Task: estimate the r2SCAN result for the N-doped Σ27(115)[11̄0] STGB in fcc Cu (solute coverage of one atom per 1.00 nm²) (remark: this method missed its lab check).
Answer: solute binding energy at the most stable site relative to an interstitial site in bulk Cu, negative if bound -0.63 eV